formula, space group, theory, Coulomb repulsion μ* for phonons of 25 meV
Sc6Sn2O, "P-3m1, no. 164", "a calculation of the electrons' pair interaction (RPA screening on LDA's bands, with Morel-Anderson retardation)", 0.15
La2MoN3, "Immm, no. 71", "a calculation of the electrons' pair interaction (RPA screening on LDA's bands, with Morel-Anderson retardation)", 0.13
V3Cr3Ge2, "R32, no. 155", "a calculation of the electrons' pair interaction (RPA screening on LDA's bands, with Morel-Anderson retardation)", 0.08